| crystal | symmetry | case | functional | remark | result |
|---|---|---|---|---|---|
| 4H-SiC(0001), with one H on each top Si atom, after adsorbing 1.0 HCl per nm² | - | 0.98 nm² cell | r2SCAN+rVV10 | a rebuilt layer, which a real surface needn't reach; on the hexagonally stacked one of this polytype's two terraces; this method missed its lab check on level shifts | highest occupied level of the slab's upper half (relative to vacuum) -6.50 eV; lowest unoccupied level of the slab's upper half (relative to vacuum) -3.45 eV |
| aqueous [Co(HPO4)(H2O)5]⁺ | - | octahedral, singlet, ligand bound by 1 phosphoryl O, protonated at phosphoryl O; ligand, in any protonation state: phosphate | ωB97M-V/SMD//B3LYP-D4 with no outer waters | - | intrinsic atomic orbital charge on Co 1.50 e; intrinsic atomic orbital charge on the HPO4 ligand -1.37 e; mean intrinsic atomic orbital charge per water ligand 0.17 e; intrinsic atomic orbital charge on the most positive H 0.452 e |
| Al-doped rutile TiO2 with 2 Al replacing Ti and 1 O vacancy per 16 formula units | - | lowest arrangement found, (110) film strained 50% of the way to the lattice of MoO2, space group Cm, the ideal rutile cell's axes a ≤ b, single domain at 0 K and fixed strain | r2SCAN+rVV10 with PBEsol's Born charges and ε∞ | this method missed its lab check; the rutile cell can't hold a distortion that may lower it; for one orientation of the dopants; the cell is polar, so this may be a frozen ferroelectric's response; r2SCAN+rVV10 missed a lab check of how strain shifts anatase's soft mode; undoped rutile TiO2 comes out much too soft | polarization induced by 1 MV/cm (normal to the film, in the softer sense) 5.15 μC/cm²; energy density stored at 1 MV/cm (normal to the film, in the softer sense) 2.53 J/cm³ |
| amorphous indium-gallium oxide (1:2 In:Ga) | - | O atom (bonded to 2 In and 2 Ga; 3.59 Å from the defect) at an O vacancy (charge +2; the missing O was bonded to 1 In and 2 Ga; nearest metals Ga at 2.1 Å, In at 2.1 Å, Ga at 2.2 Å, Ga at 2.6 Å and Ga at 3.4 Å) | r2SCAN | not checked against measurements; a learned potential made the glass; includes a lasting rearrangement of the glass; without the cell's charged background, about 0.2 eV higher per unit of positive charge; with the core hole its sign may differ | initial-state O 1s binding-energy shift (relative to its element's mean in the defect-free film) 0.42 eV; initial-state O 1s binding-energy shift (relative to the same atom without the defect) 0.20 eV |
| Nb | Im-3m | Cu on Nb's site | RPBE on r2SCAN geometries | not checked against measurements | solution energy (against bulk Cu) 0.37 eV |
| butanal adsorbed on bare Ru(0001) | - | non-dissociative adsorption, θ = 0.99 nm⁻² | vdW-DF2 | - | shortest bond from adsorbate C to surface Ru 2.21 Å |
| NH2/NH-terminated amorphous Si3N4 (4.3 NH2/nm², 4.3 NH/nm²) | - | reaction BuSH → SBu* + H* (by S-H scission, opening one of the surface's Si-N bonds; BuSH = butanethiol), simulation cell cross-section 1.16 nm² | r2SCAN+rVV10 | this method missed its lab check on barriers; its edge-sharing tetrahedra may be unusually reactive; one patch of a glass that a learned potential made; the slab has a lower form | activation barrier (from the adsorbed state) 0.77 eV; transition-state energy (relative to the separated reactants) 0.00 eV |
| brookite-type TiO2 with 1 Be on the Ti sublattice and 1 vacancy on the O sublattice per 8 formula units | - | stress-free P1 structure, lowest-energy arrangement identified | r2SCAN+rVV10 | not checked against measurements; the brookite cell is partly reconstructed; the brookite cell's phonons weren't tested | mean bond length of Be 1.652 Å; effective coordination number of Be 3.6; mean bond length of Ti 1.916 Å; effective coordination number of Ti 5.2 |
| the gas-phase ligand exchange TaF5 + AlCl3 → TaClF4 + AlCl2F | - | - | collision-limit rate theory on r2SCAN-D4//ωB97X-D3(BJ) | not checked against measurements; no saddle was found, and the real rate may be far lower; the pair may be trapped as a complex | log10 of an upper bound on the rate constant in cm³ molecule⁻¹ s⁻¹ (100 °C, high-pressure limit) -10.0; log10 of an upper bound on the rate constant in cm³ molecule⁻¹ s⁻¹ (200 °C, high-pressure limit) -9.8; log10 of an upper bound on the rate constant in cm³ molecule⁻¹ s⁻¹ (300 °C, high-pressure limit) -9.7; log10 of an upper bound on the rate constant in cm³ molecule⁻¹ s⁻¹ (400 °C, high-pressure limit) -9.7 |
| amorphous Al2O3 with 7.2 OH per 100 Å² of surface | - | dichlorodimethylsilane adsorbed, simulation cell cross-section 1.11 nm² | transition-state theory on r2SCAN+rVV10 | not checked against measurements; one patch of a glass that a learned potential made; the slab has a lower form | Arrhenius activation energy of molecular desorption (250 °C) 0.84 eV; log10 of the prefactor of molecular desorption in s⁻¹ (250 °C) 17.8; log10 of the rate constant of molecular desorption in s⁻¹ (150 °C) 7.8; log10 of the rate constant of molecular desorption in s⁻¹ (250 °C) 9.7; log10 of the rate constant of molecular desorption in s⁻¹ (350 °C) 11.0; log10 of the rate constant of molecular desorption in s⁻¹ (450 °C) 11.9 |
| polar Pca2₁ HfO2 containing Ca on 3.12% of cation sites together with compensating O-site vacancies on 1.56% of O sites | - | (001) film, -2% biaxial strain, one Hf31CaO63 SQS | PBEsol | not checked against measurements | lattice constant a 5.128 Å; lattice constant b 4.921 Å; lattice constant c 5.132 Å |
| rutile-structured TiO2 with La-for-Ti and F-for-O substitutions (1 and 1, respectively, per 16-f.u. supercell) | - | stress-free Cm structure, most stable atomic arrangement found | r2SCAN+rVV10 | not checked against measurements; the rutile cell is partly reconstructed; the rutile cell can't hold a distortion that may lower it | mean bond length of Ti 1.947 Å; shortest bond of Ti 1.781 Å; effective coordination number of Ti 5.6; largest displacement of Ti from its ideal site 0.26 Å; mean bond length of La 2.304 Å; shortest bond of La 2.242 Å |
| free-standing α-PbO2-type (Pbcn) SnO2(001) slab with 5 cation layers | - | 4.7 x 5.7 x 5.2 Å reference cell for hkl, uncovered surfaces | one-shot HSE06 on r2SCAN+rVV10 orbitals and geometries | this method missed its lab check; the k-mesh can miss a band edge | ionisation energy (from the bulk band edge, mean of both faces) 9.09 eV |
| methylated amorphous SiO2 with 2.8 × 10¹⁴ Si-CH3/cm² and 1.4 × 10¹⁴ OH/cm² (SiOCH model) | - | inhibitor layer of 1,3-diisopropylimidazol-2-ylidene (bound by IiPr + H* → C9H17N2*), simulation cell cross-section 1.45 nm² | ωB97M-V//r2SCAN+rVV10 | r2SCAN+rVV10 missed its lab check on layers' densities and losses; one more molecule would fit; one patch of a glass that a learned potential made; the slab may have a lower form | reaction energy per added molecule (from 0 to 0.7 per nm²) -1.56 eV; reaction energy per added molecule (from 0.7 to 1.4 per nm²) -1.04 eV |
| monoclinic ZrO2 | P21/c | Ti_i defect | r2SCAN | this charge state isn't settled | distance from the Ti atom to its nearest neighbour, O (charge 0) 2.02 Å |
| bare Mo(110) | - | Cl atom (in Cl4W; bonded to W, and to 2 Mo of the surface) of the adsorbed product of the step WCl5 → WCl4* + Cl*, coverage 0.89 per nm² | PBEsol ΔSCF on r2SCAN+rVV10 geometries | its lab check passed, but had no case like this; the product may have lower forms | core-level Cl 2p3/2 binding energy (from the Fermi level, calibrated to one measured line) 199.28 eV |
| amorphous In-Ga-Zn-O (In:Ga:Zn = 3:2:1) | - | In atom (neighbours O at 2.06, 2.07, 2.10 and 2.15 Å; H at 1.87 Å; nearest metal In at 3.32 Å; 1.87 Å from the defect) at an O vacancy holding one H (charge -1; as H on metal; the missing O was bonded to 3 In and 1 Ga; nearest metals Ga at 1.6 Å, In at 1.7 Å, In at 2.3 Å, In at 2.5 Å and Ga at 3.7 Å) | HSE06 on r2SCAN geometries | such values missed their lab check, which had only other elements; a learned potential made the glass; it may ionize in a larger cell; metals trap two of the electrons, and in HSE06 such forms are almost never as stable as charge +1 | quadrupole coupling C_Q of ¹¹⁵In 117 MHz; field-gradient asymmetry η 0.74 |
| reaction Sc(Me-amd)Cp2* + H* → ScCp2* + HMe-amd* on Al/Sc-terminated Al3Sc(111) | - | HMe-amd: N,N'-dimethylacetamidine, Me-amd: N,N'-dimethylacetamidinate | harmonic transition-state theory on optB88-vdW//rev-vdW-DF2 | the same calculation in rev-vdW-DF2 missed its lab check on barriers; only an estimate, as no saddle converged | log10 of the forward rate constant in s⁻¹ (200 °C, per site at unit coverages) -15.4; log10 of the forward rate constant in s⁻¹ (300 °C, per site at unit coverages) -10.4; log10 of the forward rate constant in s⁻¹ (400 °C, per site at unit coverages) -6.9; log10 of the backward rate constant in s⁻¹ (300 °C, per site at unit coverages) -6.0 |
| H-covered Ge(110) with one adatom bound to each topmost Ge | - | etch step (*Ge)(*GeH)2GeH + HBr(g) → (*Ge)(*GeH)GeHBr + *GeH2 (HBr breaking the Ge-Ge chain bond), supercell cross-section 1.36 nm² | HSE06-D3(BJ)//r2SCAN+rVV10 | r2SCAN+rVV10 missed its lab check on barriers | activation barrier (from the adsorbed state) 1.79 eV; transition-state energy (relative to the separated reactants) 1.57 eV; reverse barrier 1.38 eV; overall barrier (largest rise from any state to a later one) 1.79 eV |
| 5-layer stack of WSe2 in AbA BcB CaC BcB CbC stacking | - | bottom-up stacking notation, uppercase anions | optB86b-vdW | not checked against measurements | mean electrostatic potential at layer 2's atoms minus layer 1's (from the bottom) -41.1 mV; mean electrostatic potential at layer 3's atoms minus layer 2's (from the bottom) -49.0 mV; mean electrostatic potential at layer 4's atoms minus layer 3's (from the bottom) 48.0 mV; mean electrostatic potential at layer 5's atoms minus layer 4's (from the bottom) -8.2 mV |
| gas-phase dissociative electron attachment e⁻ + TiCp(OMe) → TiCp⁻ + OCH3 | - | - | r2SCAN-D4//ωB97X-D3(BJ) | not checked against measurements; a ground state's spin is unsure; an electronic state is unsure | thermochemical threshold energy at 0 K 4.53 eV |
| hydrolytic Si–O cleavage facilitated by aqueous F⁻ in a Si(OH)2F-OSiH3 cluster representing SiO2 | - | extra explicit waters: 3, etchant: 1 M, mechanism: associative | LC-ωPBE-D3(BJ)/SMD//B3LYP-D4 | this method missed its lab check | Gibbs energy barrier at 25 °C (largest rise from the reactants or any minimum reached first) 41.7 kJ/mol; log10 of the Eyring rate per bond in s⁻¹ (25 °C, 1 mol/L of etchant) 5.5 |
| the aqueous equilibrium [Si(OH)4] + C2H5NO2 ⇌ [Si(C2H4NO2)(OH)3] + H2O | - | ligand, in any protonation state: glycinate | PBE0-D3(BJ)/SMD//B3LYP-D4 with no outer waters | not checked against measurements, and ωB97M-V/SMD's mean absolute error on binding constants is 8.1 log units | log10 of the equilibrium constant at 25 °C -5.0 |
| reaction Rh(acac)2* + O* → Rh(acac)* + CH3C(O)2CHC(CH3)O* on Rh(211) | - | acac: acetylacetonate | RPBE//rev-vdW-DF2 | DFT didn't follow the whole path; further bonds break past the saddle | activation barrier from the separately adsorbed reactants 1.62 eV |